DFT results

Within DFT (PBE), Pt2IrTh2Ba (Cmcm) is found to have a density of 12.42 g/cm³, a cohesive energy of 6.38 eV/atom and a states at Fermi level of 0.71 per eV per atom. AuCa2Si (Amm2) was studied in r2SCAN meta-GGA, where its density equals 4.99 g/cm³, its energy above competing phases equals 82 meV/atom, its cohesive energy equals 3.71 eV/atom and its states at Fermi level equals 0.50 per eV per atom. ilmenite-type SnZnO3 was studied in r2SCAN meta-GGA, where its density equals 6.76 g/cm³, its energy above competing phases equals 55 meV/atom and its cohesive energy equals 4.37 eV/atom. Pd4NaCsAs4 (C2/m) was studied in r2SCAN meta-GGA, where its density equals 6.35 g/cm³, its energy above competing phases equals 16 meV/atom, its cohesive energy equals 3.47 eV/atom and its states at Fermi level equals 0.31 per eV per atom. Within DFT (PBE), OsAl (P4/nmm) is found to have a density of 12.74 g/cm³, a cohesive energy of 6.08 eV/atom and a states at Fermi level of 0.78 per eV per atom. Experimentally, OsAl (Pm-3m) has a density of 13.288 g/cm³ (X-ray). Within r2SCAN+rVV10, CdPbTeO6 (P-31c) is found to have a density of 7.93 g/cm³, an energy above competing phases of 72 meV/atom and a cohesive energy of 3.79 eV/atom. TiNiSi-type RuScSi was studied in r2SCAN meta-GGA, where its density equals 6.04 g/cm³, its energy above competing phases equals 32 meV/atom, its cohesive energy equals 5.93 eV/atom and its states at Fermi level equals 0.81 per eV per atom. Ba4GeAs4 (P-43n) was studied in r2SCAN+rVV10, where its density equals 5.09 g/cm³, its energy above competing phases equals -13 meV/atom and its cohesive energy equals 4.01 eV/atom. Measurements on it find a density of 5.04 g/cm³ (single crystal, measured density).